First-principles data

According to DFT (LDA), CsLi2Bi (Pmmn) (remark: doubtful: the gap is so narrow that the bands may be inverted) has a conduction-band effective mass of 0.11 mₑ.
According to DFT (LDA), Li2TaNbO6 (P1) (remark: doubtful) has a conduction-band effective mass of 3.11 mₑ.
According to PBEsol+D3(BJ), Cs3RbAu2P2 (Pm) has a conduction-band effective mass of 0.29 mₑ.
According to TASK, MgSnHg2S4 (I-42m) has a conduction-band effective mass of 0.44 mₑ.
At the r²SCAN+D3(BJ)-ATM level, In4GaN5 (Immm) shows a conduction-band effective mass of 0.10 mₑ.
According to DFT-HSE06, HgGa4Sb4S (R3m) has a conduction-band effective mass of 0.04 mₑ.
According to rMS-RPBEl, AlAgSeS (P3m1) has a conduction-band effective mass of 0.16 mₑ.
At the WC level, LiTaOsPb (F-43m) (remark: doubtful) shows a conduction-band effective mass of 0.47 mₑ.
According to HISS, Ag2PbGeCl6 (R3) has a conduction-band effective mass of 0.90 mₑ.
At the DFT-PBEsol level, KNa7Se4 (P-43m) shows a conduction-band effective mass of 0.24 mₑ.
At the DFT (LDA) level, HfSnPtS6 (P3m1) shows a conduction-band effective mass of 0.49 mₑ.
At the TASK level, Cu2SiTe3 (Cmc21) shows a conduction-band effective mass of 0.39 mₑ.
According to DFT (LDA), MgWO4 (Cmcm) (remark: doubtful) has a conduction-band effective mass of 4.39 mₑ.
At the DFT-r2SCAN level, LiZrRuBi (F-43m) shows a conduction-band effective mass of 0.34 mₑ.
According to r²SCAN+rVV10, Sn4PbSeTe4 (R3m) (remark: doubtful: the gap is so narrow that the bands may be inverted) has a conduction-band effective mass of 0.17 mₑ.
According to r²SCAN+rVV10, BiSb3S4Se2 (Cm) has a conduction-band effective mass of 0.24 mₑ.
According to DFT-r2SCAN, SrPb2SnTe4 (P2/m) (remark: doubtful) has a conduction-band effective mass of 0.14 mₑ.
According to DFT (LDA), NaAgGe2H6 (Pm) has a conduction-band effective mass of 0.39 mₑ.
At the MGGAC level, ZnSiSbAs (I212121) shows a conduction-band effective mass of 0.21 mₑ.
According to DFT-HSE06, BaAu2TiTe4 (I222) has a conduction-band effective mass of 0.80 mₑ.
At the DFT-PBEsol level, Ca3Te2Se (Immm) (remark: doubtful) shows a conduction-band effective mass of 0.36 mₑ.
At the DFT-PBEsol level, CsSnSbBr6 (P312) shows a conduction-band effective mass of 0.64 mₑ.
At the DFT-PBEsol level, KNa2As (Fm-3m) shows a conduction-band effective mass of 0.07 mₑ.
According to optPBE-vdW, Mg4NbPN6 (Cm) (remark: doubtful) has a conduction-band effective mass of 0.99 mₑ.